r2SCAN+rVV10 run on Rb2GeOSeS [C2/m, monoclinic] finished: distance to the next valence band = 0.00 eV